{"formula": "cubic RuAl", "sg": "Pm-3m, cubic", "case": "step along [010] on the Al-terminated (100) surface, unreconstructed, monatomic height", "xc": "LDA on rescaled PBEsol geometries", "remark": "the same calculation in r2SCAN+rVV10 missed its lab check; not resolved from 1", "step line energy normalised by that of a step running along [011]": 1.02}
{"formula": "cubic NiAl", "sg": "Pm-3m, cubic", "case": "step running along the [1-10] direction on the (110) facet, unreconstructed, monatomic height", "xc": "LDA on rescaled PBEsol geometries", "remark": "the same calculation in r2SCAN+rVV10 missed its lab check", "step line energy normalised by that of a step running along [001]": 1.17, "isolated-step energy per unit length (extrapolated from terrace widths of 5.7 to 14.3 Å) [meV/Å]": 107.6}